{"compound": "α-cristobalite SiO2(101) with 4.9 single silanols per nm²", "system": "band of the Si-O stretch of O bonded to Hf and Si (mixed with the Hf-O stretch of O bonded to Hf and Si; one mode per cell) at the reacting site after the step O-HfCl3* + O → O-HfOCl2* + Cl (earlier: HfCl4 binds at O-H and loses Cl as HCl), 1.6 nm² cell", "method": "rev-vdW-DF2", "remark": "such values missed their lab check in r2SCAN+rVV10; the product may have lower forms", "harmonic wavenumber [cm-1]": 980}